First-principles data

formula; system; theory; remark; E_form (E_F at midgap) [eV]; equilibrium charge state for a mid-gap Fermi level [e]
zircon-type ZrSiO4; substitutional Ta impurity at the Zr site (Ta_Zr), μ_i = μ_i(pure element) for every species; rev-vdW-DF2 with HSE06 band edges; not checked against measurements; 2.05; 1
alpha-As2Se3; Ag interstitial (Ag_i), μ_i = μ_i(pure element) for every species; r2SCAN+rVV10 with HSE06 band edges; "a lower state may be missing; not checked against measurements"; 0.37; 1